DFT results

amorphous In-Ga-Zn oxide (In:Ga:Zn = 3:2:1), O atom (bonded to 3 In and 1 Zn; 3.25 Å from the defect) at interstitial H (charge +1; as a hydroxyl; nearest metals Ga at 2.4 Å, Zn at 2.7 Å, In at 2.7 Å, Ga at 2.8 Å and In at 3.2 Å) | r²SCAN (remark: not checked against measurements; a learned potential made the glass; without the cell's charged background, about 0.2 eV higher per unit of positive charge; with the core hole its sign may differ) | ΔEB(O 1s, initial state) with respect to the pristine-film O average: -0.10 eV | O 1s binding energy shift in the initial-state approximation, relative to the same atom without the defect: 0.16 eV
NbSi2 (P6222), Sc on Nb's site | PBEsol on r2SCAN geometries (remark: not checked against measurements) | solution energy of Sc relative to bulk Sc and bulk Nb: 0.44 eV
non-crystalline In–Ga–Zn oxide with [In]:[Ga]:[Zn] = 1:3:6, Zn atom (bonded to 4 O; 2.95 Å from the defect) at interstitial H (charge -1; as H on metal; nearest metals Zn at 1.6 Å, Zn at 1.7 Å, Zn at 2.9 Å, Zn at 3.1 Å and Zn at 3.2 Å) | LAK on r2SCAN geometries (remark: such values missed their lab check; a learned potential made the glass; usually not the lowest form at this charge; includes a lasting rearrangement of the glass) | nuclear quadrupole coupling constant C_Q of ⁶⁷Zn: 25.4 MHz
OH-terminated Si(111) (one OH per top-layer Si), etch step (*Si)3Si(OH) + HF(g) + H2O(g) → (*Si)3SiF + H2O(g) + H2O(g) (HF replacing OH, with H2O as the proton's relay), periodic slab with a lateral area of 1.15 nm² | transition-state theory on RPBE//r2SCAN+rVV10 (remark: r2SCAN+rVV10 missed its lab check on barriers; a higher saddle may lie on the way) | log10(k/s⁻¹) for barrier crossing from the adsorbed state at 25 °C: -6.6 | log10(k/s⁻¹) for barrier crossing from the adsorbed state at 250 °C: 1.7 | log10(k/s⁻¹) for barrier crossing from the adsorbed state at 600 °C: 6.1
isolated Cu adatom on 2 ML of pseudomorphic Mo on Ru(0001) | r2SCAN+rVV10 (remark: a lower site may have been missed; the adatom is partly embedded, or the surface buckles under it; probably depends on the cell's size; the added element's arrangement is assumed) | shortest distance to an Mo atom at the most stable adsorption site: 2.51 Å | vertical distance above the outermost atom of the clean surface, at the minimum-energy site: 1.93 Å | net Bader charge at the lowest-energy adsorption site: -0.18 e | abs(ms) of the adatom from Hirshfeld partitioning, lowest-energy adsorption site: 0.00 μB
nickel interstitial in amorphous HfAl2O5, charge state +2, EF at midgap, averaged over the lowest-energy site of each cell | PBEsol on r2SCAN geometries (remark: not checked against measurements; a learned potential made the glass; the glass settled further in some cells) | E_sol vs. bulk Ni: 1.93 eV | E_sol vs. isolated Ni atom: -3.53 eV
SiH2N(C(CH3)(NCH3))(CH3) on the CoSi2(110) surface terminated by both Co and Si | optB88-vdW//rev-vdW-DF2 (remark: the same calculation in rev-vdW-DF2 missed its lab check) | formation energy relative to CH4(g), NH3(g), SiH4(g) and H2(g): 2.01 eV
W on Ga's site with added H near the interface of amorphous SiO2 on β-Ga2O3(-201), 2.6 Å inside β-phase Ga2O3 from interface #1 | HSE (remark: one site in one model; its depth differs with its charge) | total spin magnetisation in charge state +1: 1 μB | highest Hirshfeld atomic spin density, on W, q = +1: 0.77 μB
non-crystalline Ga-Zn oxide of metal composition Ga:Zn = 1:2, Zn atom (bonded to 3 O; to 4 O without the defect; 2.49 Å from the defect) at an O vacancy (charge +2; the missing O was bonded to 1 Ga and 3 Zn; nearest metals Zn at 2.5 Å, Zn at 2.7 Å, Zn at 2.8 Å, Zn at 2.9 Å and Ga at 3.0 Å) | HSE06 on r2SCAN geometries (remark: such values missed their lab check; a learned potential made the glass; includes a lasting rearrangement of the glass) | nuclear quadrupole coupling constant C_Q of ⁶⁷Zn: 59.4 MHz
non-crystalline In–Ga–Zn oxide with [In]:[Ga]:[Zn] = 4:1:1, O atom (bonded to 3 In; 3.22 Å from the defect) at an O vacancy (charge 0; the missing O was bonded to 4 In; nearest metals In at 2.0 Å, In at 2.1 Å, In at 2.5 Å, In at 2.7 Å and Ga at 3.4 Å) | r²SCAN (remark: not checked against measurements; a learned potential made the glass; with the core hole its sign may differ) | ΔEB(O 1s, initial state) with respect to the pristine-film O average: 0.02 eV | O 1s binding energy shift in the initial-state approximation, relative to the same atom without the defect: 0.06 eV
β-Ga2O3, Ga vacancy complexed with Ga-site Sn, charge 0, spin 1, on the Ga site with 4 O at a mean 1.84 Å and the Ga site with 4 O at a mean 1.84 Å, about C2h symmetry, nucleus: Ga with 4 O at 1.82 to 1.86 Å, 4.28 Å from the atom with the most spin, mean of 2 alike | PBEsol on HSE06 geometries (remark: the isotropic part lacks core polarization) | A_iso(⁶⁹Ga): -3.74 MHz | b(⁶⁹Ga) (axial hf term, A∥ = a + 2b): 0.15 MHz
TiN(111), with a full layer of O in the places of the next N, and H on one O in three, band of the antisymmetric Ti-O stretch of OH bonded to three Ti (mixed with the antisymmetric Ti-O stretch of O bonded to Mo and three Ti; 5 modes per cell) at the reacting site after the step O-H* + MoO2Cl2 → O-MoO2Cl* + HCl, 0.9 nm² cell | r2SCAN+rVV10 (remark: such values missed their lab check in r2SCAN+rVV10; an idealized termination; the product may have lower forms; less sure, as it couples to atoms that were held) | lowest harmonic normal-mode frequency within the band: 350 cm⁻¹ | max. harmonic freq. in the band: 373 cm⁻¹
Si2N2O (Cmc21), C on N's site next to C on N's site, charge -1, spin 1/2, about C1 symmetry, nucleus: Si with 1 O at 1.64 Å, 2 N at 1.74 to 1.75 Å and 1 C at 1.76 Å, 4.47 Å from the atom with the most spin | PBEsol on HSE06 geometries (remark: the isotropic part lacks core polarization) | isotropic part of the ²⁹Si hyperfine tensor: -15.1 MHz | ²⁹Si dipolar hyperfine coupling T (A∥ = a_iso + 2T): -2.92 MHz
one Br atom on free-standing single-layer 1H-MoS2 bearing one top-face O-for-S substitution | rev-vdW-DF2 on r2SCAN+rVV10 geometries (remark: r2SCAN+rVV10 missed the one such barrier measured; bonds of the sheet break open; new bonds form within the sheet; the atom probably desorbs more easily than it passes; partly strain, at r2SCAN+rVV10's lattice constant) | above-to-below crossing barrier from the landing site: 8.00 eV | barrier to pass through the sheet from where it lands, from below: 8.13 eV
N3Nb4 (No. 139), N-site Ni, energetically preferred site among the inequivalent ones | r²SCAN | Bader charge on Ni: -1.36 e | Ni site moment, m(Ni): 0 μB | trace of the relaxation volume tensor: 9.3 Å³ | closest Ni-Nb contact: 2.33 Å
clean Si(001)-(2×1) under −1.5% biaxial strain, neutral Te atom on Si's site, 2.29 nm² slab cell | r2SCAN+rVV10 | avg. Te-host bond length (Te in atomic layer 2): 2.63 Å | average length of the Te–host bonds in the third atomic layer, in the trough between dimer rows: 2.66 Å | d_avg of the Te–host bonds with Te in atomic layer 6: 2.61 Å | d̄(Te–host), ninth layer: 2.62 Å
HfS2 (P-3m1) with Br on 1.04% of the S sites (3.1×10²⁰ cm⁻³), bulk layered crystal, periodic array of neutral dopants, at the undoped r2SCAN+rVV10 lattice, no spin-orbit coupling | LAK on r2SCAN+rVV10 geometries (remark: not checked against measurements) | EF − EC (undoped host with the same number of electrons in jellium): 0.072 eV
loss of one H atom from adsorbed CH3NH2 to the Al/Ru-terminated RuAl(110) surface, leaving CH2NH2* and H* | RPBE//rev-vdW-DF2 (remark: not checked against measurements) | ΔE_rxn (species adsorbed separately): 0.07 eV
organosilicate glass (SiCOH) in porous form (methyl:Si = 2:3, cell formula Si27C18O45H54), reaction Si-CH3 + CH3OH → Si-OCH3 + CH4 of one molecule with one Si-CH3 bond, one bond selected for low ETS, r = 1.84 Å, θ(Si–C–X) = 111°/111°/112°, nearest neighbors of attacked Si: 3 O and 1 C, of leaving C: 3 H and 1 Si | r2SCAN+rVV10 (remark: the glass is a bond-switching model) | ΔZPE of the pre-reaction complex (vs. free molecule + bare glass): 0.04 eV | zero-point vibrational energy (ZPVE) correction to the saddle-point energy relative to the free molecule and the gas-free glass: -0.08 eV | zero-point vibrational energy correction to ΔE_rxn (from the separated molecule and glass, by-product taken out to the gas phase): -0.01 eV
adsorption of SiF4 on fluorinated anatase TiO2(101) bearing 5.2 terminal and 5.2 bridging F per nm², molecular adsorption, coverage 0.86 nm⁻² | ωB97M-V//r2SCAN+rVV10 (remark: not checked against measurements) | adsorption energy (negative if bound): -0.26 eV
C-type La2O3, K interstitial | r²SCAN | Bader charge of the K atom in charge state +1: 0.75 e
4H-CSi, Si-site Ti complexed with Si-site Ga, 4H polytype, charge 0, spin 1/2, on the hexagonal site of Si and the quasi-cubic site of Si, about Cs symmetry, nucleus: C with 3 Si at 1.85 to 1.88 Å and 1 Ga at 2.02 Å, with the most spin, mean of 2 alike | r2SCAN on HSE06 geometries (remark: probably depends on the cell's size) | atomic spin population (Voronoi partitioning): 0.131 electrons
HfO4Zr (No. 7), O vacancy complexed with Hf-site Y, polar orthorhombic phase, Hf and Zr in alternate (001) planes, charge 0, spin 1/2, on the O site with 2 Hf and 1 Zr at a mean 2.11 Å, about C1 symmetry, nucleus: O with 2 Hf at 2.08 to 2.34 Å and 2 Zr at 2.17 to 2.22 Å, 2.22 Å from the atom with the most spin | HSE | oxygen-17 hyperfine interaction tensor eigenvalue closest to zero: -8.56 MHz | oxygen-17 hyperfine interaction tensor eigenvalue with the middle absolute value: -8.72 MHz | ¹⁷O A-tensor eigenvalue of largest magnitude: -21.9 MHz | core-polarization contribution to the ¹⁷O isotropic hyperfine coupling constant: 2.84 MHz
heavily rhenium-doped β-Ga2O3 (C2/m) with dopants occupying 8.33% of the gallium sites (3.2×10²¹ atoms/cm³), periodically repeated neutral dopants, site with 6 O neighbors, r2SCAN lattice constants of the pristine host, no SOC | HSE06 on r2SCAN geometries (remark: not checked against measurements) | mag. moment/dopant: 2 μB | Re local moment: 1.65 μB | magnetization on the sites adjacent to Re: 0.11 μB
non-crystalline In-Ga oxide of metal composition In:Ga = 3:1, O atom (bonded to 1 In and 2 Ga; 2.88 Å from the defect) at an O vacancy holding one H (charge +1; as H on metal; the missing O was bonded to 3 In and 1 Ga; nearest metals Ga at 1.8 Å, In at 2.2 Å, In at 2.3 Å, In at 2.8 Å and Ga at 3.4 Å) | LAK on r2SCAN geometries (remark: such values missed their lab check; a learned potential made the glass) | ¹⁷O quadrupolar coupling constant C_Q: 4.63 MHz
non-crystalline In-Zn oxide of metal composition In:Zn = 1:1, O atom (neighbours Zn at 2.04 Å (which has 5 O), In at 2.11 Å (6 O), In at 2.18 Å (3 O), In at 2.23 Å (6 O); 3.4 Å from the defect) at an O vacancy (charge 0; the missing O was bonded to 2 In and 2 Zn; nearest metals In at 1.4 Å, Zn at 1.7 Å, In at 2.6 Å, Zn at 2.7 Å and Zn at 3.0 Å) | r2SCAN with half a core hole (remark: such values missed their lab check; a learned potential made the glass; it may ionize in a larger cell) | O K-edge XANES onset shift (same atom, with defect minus without): -0.32 eV | centre-of-gravity shift of the O K-edge absorption spectrum with respect to the same atom in the defect-free cell: 0.08 eV
the first intermediate in the aqueous cleavage of the Si-O bond of Si-OH at a corner of the cube Si8O12, whose other corners bear H (a cluster model of SiO2) by water, 3 further explicit waters, in pure water, associative path; at this point: adduct | ωB97M-V/SMD//B3LYP-D4 | Wiberg bond index of the Si–O bond to the leaving group: 0.71 | IAO-derived charge of the silicon center: 1.89 e | IAO-derived partial atomic charge on the O being displaced: -0.87 e
CH3O on EtCp-precovered Rh(111) (1.9 EtCp/nm²), simulation cell of 1.57 nm² in the surface plane | rev-vdW-DF2 (remark: this method missed its lab check on clean surfaces) | E_f [CH4(g)/H2O(g)/H2(g) reference]: 1.00 eV
S diffusing along the Σ11 (113)[1-10] STGB of fcc Ir | r²SCAN (remark: this method missed its lab check) | diffusion activation energy along [1-10], including any defect formation: 2.38 eV | diffusion activation energy along [33-2], including any defect formation: 3.08 eV | activation energy in the easiest direction minus the bulk value: -0.33 eV | activation energy in the easiest direction minus the bulk value, plus the segregation energy: -1.23 eV
an extra Sr atom in porous organosilicate glass (SiCOH) with two methyl groups to three Si, Fermi level at mid-gap | DD-PBE0 on r2SCAN geometries (remark: not checked against measurements; the glass is a bond-switching model) | most stable charge state: 2 e
monoclinic HfO2, Hf-site Sr complexed with O-site F, q = 0, S = 1/2, 3-fold coordinated O site with a mean Hf–O distance of 2.08 Å, approximate C1 symmetry | DD-PBE0 on HSE06 geometries (remark: this charge is never the stable one) | total spin-up minus spin-down population of the F atoms: 0.00 electrons | total spin-up minus spin-down population of the Hf atoms: -0.03 electrons | total spin-up minus spin-down population of the O atoms: 1.01 electrons | total spin-up minus spin-down population of the Sr atoms: 0.02 electrons
GaSb (No. 216), knocked-on antimony atom, struck atom coordinated to 4 Ga, 144 atoms per cell, 0 K, momentum transfer along [0.75 0.4 1], 54° off the direction to a bonded atom, Sb lying 4.1 Å downrange at a lateral offset of 1.4 Å | r2SCAN molecular dynamics | maximum PKA displacement at a recoil energy of 6.91 eV: 2.35 Å | maximum PKA displacement at a recoil energy of 8.29 eV: 2.61 Å | maximum PKA displacement at a recoil energy of 9.95 eV: 2.94 Å | maximum PKA displacement at a recoil energy of 11.9 eV: 3.61 Å | maximum PKA displacement at a recoil energy of 13.1 eV: 4.89 Å | maximum PKA displacement at a recoil energy of 14.3 eV: 5.60 Å